DFT results

r2SCAN+U+rVV10 predicts that the zinc iron chloride ZnFe2Cl8 [C2/m] has a position of the strongest IR band of 185 cm^-1, an IR intensity of the strongest mode of 647 km/mol per formula unit, a total IR intensity per unit volume of 10.02 km/mol per Å³, a relative contribution of the strongest band to the total infrared intensity of 26 % and a highest Γ-point phonon frequency without LO–TO splitting of 316 cm^-1. r2SCAN meta-GGA predicts that BaFe2O4 [P63] (remark: with a line 92% as strong at 655 cm⁻¹) has a position of the strongest IR band of 617 cm^-1. r2SCAN+U predicts that the gadolinium copper tungsten oxide GdCuW2O8 [P-1] (remark: with a line 89% as strong at 816 cm⁻¹) has a position of the strongest IR band of 591 cm^-1. r2SCAN+U gives the copper manganese vanadium oxide CuMnVO4 [Cmcm] (remark: with a line 93% as strong at 697 cm⁻¹) a position of the strongest IR band of 799 cm^-1. r2SCAN+U predicts that PtCu2Y2Sr2BaO10 [Cm] (remark: with a line 90% as strong at 321 cm⁻¹) has a position of the strongest IR band of 493 cm^-1. r2SCAN+U predicts that Ti7MnSr6Ba2O24 [Cmm2] (remark: with a line 94% as strong at 50 cm⁻¹) has a position of the strongest IR band of 44 cm^-1. r2SCAN+U gives BaCuVO7P [Pnma] a position of the strongest IR band of 823 cm^-1, an IR intensity of the strongest mode of 1905 km/mol per formula unit, a total IR intensity per unit volume of 55.12 km/mol per Å³, a relative contribution of the strongest band to the total infrared intensity of 23 % and a highest Γ-point phonon frequency without LO–TO splitting of 1310 cm^-1. r2SCAN meta-GGA gives Fe2Ba4S4I5 [I4/m] (remark: with a line 82% as strong at 283 cm⁻¹) a position of the strongest IR band of 374 cm^-1. r2SCAN+U gives Cu5VO6(AsO4) [P21/c] (remark: with a line 84% as strong at 705 cm⁻¹) a position of the strongest IR band of 987 cm^-1. r2SCAN meta-GGA gives Fe-langasite Fe3Ba3SbSi2O14 a position of the strongest IR band of 842 cm^-1, an IR intensity of the strongest mode of 3016 km/mol per formula unit, a total IR intensity per unit volume of 53.33 km/mol per Å³, a relative contribution of the strongest band to the total infrared intensity of 17 % and a highest Γ-point phonon frequency without LO–TO splitting of 988 cm^-1. r2SCAN+U gives the copper zinc vanadium oxide Cu5Zn6V6O26 [P-1] (remark: with a line 91% as strong at 787 cm⁻¹) a position of the strongest IR band of 703 cm^-1. r2SCAN meta-GGA predicts that CaLaMnNbO6 [Pc] (remark: with a line 88% as strong at 319 cm⁻¹) has a position of the strongest IR band of 330 cm^-1. r2SCAN+U predicts that NiTeO3 [Pnma] has a position of the strongest IR band of 599 cm^-1, an IR intensity of the strongest mode of 660 km/mol per formula unit, a total IR intensity per unit volume of 63.96 km/mol per Å³, a relative contribution of the strongest band to the total infrared intensity of 18 % and a highest Γ-point phonon frequency without LO–TO splitting of 696 cm^-1. r2SCAN meta-GGA gives CrMn2I4Br2 [C2/m] a position of the strongest IR band of 129 cm^-1, an IR intensity of the strongest mode of 370 km/mol per formula unit, a total IR intensity per unit volume of 3.40 km/mol per Å³, a relative contribution of the strongest band to the total infrared intensity of 36 % and a highest Γ-point phonon frequency without LO–TO splitting of 222 cm^-1. r2SCAN+U predicts that the calcium copper oxide Ca5CuO6 [C2/m] (remark: with a line 83% as strong at 259 cm⁻¹) has a position of the strongest IR band of 271 cm^-1.